First-principles data

Task: estimate the DFT-r2SCAN result for a self-trapped hole in γ-BiB3O6 (space group P21/c).
Answer: self-trapping energy 0.61 eV, height of the level above the top of the valence band 1.77 eV, structural distortion energy ΔE_dist 1.16 eV and hopping energy barrier E_hop 0.29 eV

Task: estimate the r2SCAN+U result for the (10-10) surface of Ba2CrNbO6 (space group P63/mmc) (ending in 2 O over half a plane of Ba2Cr4O2 and 4 O).
Answer: specific surface energy 1.28 J/m²

Q: What does r2SCAN+rVV10 give for Ba₃S₇Ti₂ (space group Cmmm)?
A: The volume is 23.6 Å^3/atom.

Task: estimate the DFT-r2SCAN result for a (101̄1) slab of shandite Co₃S₂Sn₂ (top layer a half layer of CoSn, then S).
Answer: work function φ 4.61 eV

Q: What does DFT-HSE06 give for a Te monovacancy next to P incorporated on the Te sublattice (V_Te–P_Te) in sphalerite zinc telluride (remark: the host may rearrange around P_Te–v_Te(-1); P_Te–v_Te can rearrange into a lower defect)?
A: The total magnetic moment in charge state -1 is 0 μB.

Q: What does DFT-r2SCAN give for a (001) slab of CDyFe₂Si (space group Cmcm) (top layer Fe, then C)?
A: The work function φ is 4.48 eV.

Q: What does DD-RSH-CAM give for antisite Cu on the Si sublattice (Cu_Si) in Cu₂S₃Si (space group Cmc2₁)?
A: The ZPL energy for hole capture by the -3 charge state is 2.82 eV, the reorganization energy for hole capture by the q = -3 defect is 0.18 eV, the mean phonon energy E_ph for capture of a hole by the -3 charge state is 42 meV, the lower bound on the HR factor for hole capture at charge -3 is 4.2, the classical activation barrier to radiationless hole capture at a centre of charge -3 is 9.79 eV and the emission peak energy for radiative hole capture in charge state -3 is 2.64 eV.

Task: estimate the DFT-r2SCAN result for the (001) surface of MnCo5Al6 (space group Cmmm) (ending in MnCo2 over 3 Al).
Answer: work function φ 3.75 eV

Q: What does DFT-HSE06 give for Hf on Mo's site in 2H-MoS2 (space group P63/mmc)?
A: The acceptor ionization energy (0/-) is 0.26 eV, the acceptor level (0/-) below E_c is 1.20 eV, the double acceptor level (-/2-) above E_v is 0.79 eV and the double acceptor level (-/2-) below E_c is 0.67 eV.

Q: What does r2SCAN with HSE06 band edges give for Li incorporated on the Be sublattice (Li_Be) in bromellite (beryllium oxide) (remark: further charges may be stable)?
A: The no-phonon line energy for electron trapping by the defect in charge state 0 is 7.72 eV, the Franck–Condon shift for electron capture at charge 0 is 1.35 eV, the average phonon energy for electron capture in charge state 0 is 107 meV, the lower limit of the Huang-Rhys parameter for electron capture at q = 0 is 12.6, the classical activation energy for non-radiative electron capture by a centre of charge 0 is 7.54 eV and the emission maximum assuming radiative electron capture by a center of charge 0 is 6.37 eV.

Task: estimate the DFT-r2SCAN result for a (100) slab of CEr₂Fe₂Si₂ (space group C2/m) (top layer a half layer of C, then Er).
Answer: tensile surface stress τ averaged over in-plane directions 1.2 N/m

Task: estimate the DFT-HSE06 result for F incorporated on the O sublattice next to Ag incorporated on the Zn sublattice (F_O–Ag_Zn) in B4 zinc oxide.
Answer: pair binding energy (isolated defects minus complex) for Fermi level at the valence band maximum 0.24 eV, pair binding energy (isolated defects minus complex) for Fermi level in the middle of the gap 0.91 eV, pair binding energy (isolated defects minus complex) for Fermi level at the conduction band minimum 0.91 eV and pair binding energy (isolated defects minus complex) for neutral defects 2.30 eV

Task: estimate the DFT-r2SCAN result for the (001) surface of LaPdIn2 (space group Cmcm) (ending in half a plane of In over In).
Answer: work function φ 4.25 eV

Q: What does DFT-r2SCAN give for a (101̄1) slab of Ni₃Yb (space group R3̄m) (top layer a half layer of Yb, then Ni)?
A: The tensile surface stress τ averaged over in-plane directions is 2.2 N/m.

Task: estimate the r2SCAN+rVV10 result for a (0001) slab of Te₆Zr₅ (space group P3̄m1) (top layer 3 Te, then 3 Te and 7 Zr).
Answer: work function φ 4.76 eV

Q: What does r2SCAN+rVV10 give for a (0001) slab of 1T-platinum diselenide (top layer Se, then Pt)?
A: The specific surface energy is 0.20 J/m².